r2SCAN meta-GGA predicts that a (114)-oriented surface of Pt5Cu3P2 [I4/mmm, no. 139] has an E_vac − E_F of 5.33 eV.
r2SCAN meta-GGA gives the (105) surface of NaY2S3 [Immm] an E_vac − E_F of 2.40 eV.
r2SCAN meta-GGA gives the (101) surface of Ti3Ru6AlSi2 [C2/m] an E_vac − E_F of 4.45 eV.
r2SCAN meta-GGA gives a (001)-oriented surface of TiCuAg2 [Pmmn, no. 59] an E_vac − E_F of 4.10 eV.
Experiment gives NbSi2 (P6222) a work function of 4.19 eV (298 K). r2SCAN meta-GGA predicts that a (11-22)-oriented surface of hexagonal niobium disilicide has an E_vac − E_F of 4.48 eV.
r2SCAN meta-GGA predicts that a (110)-oriented surface of OsAsP [Pmn21, no. 31] has an E_vac − E_F of 5.00 eV.
r2SCAN meta-GGA gives a (103)-oriented surface of La3NiBi [Pnma, no. 62] (non-spin-polarized) an E_vac − E_F of 2.67 eV.
r2SCAN meta-GGA predicts that a (001)-oriented surface of Mo3As [P4/nmm, no. 129] has an E_vac − E_F of 4.65 eV.
r2SCAN meta-GGA predicts that the (11-21) surface of LaPtP [P-6m2] has an E_vac − E_F of 3.14 eV.
r²SCAN+rVV10 predicts that a (211)-oriented surface of Mg2RhGa [Fm-3m, no. 225] has an E_vac − E_F of 3.74 eV.
r2SCAN meta-GGA gives the (110) surface of Heusler Pd2ZrAl [Fm-3m] an E_vac − E_F of 3.89 eV.
DFT (PBEsol) gives a (110)-oriented surface of VMo9As8 [P4/m, no. 83] an E_vac − E_F of 4.26 eV.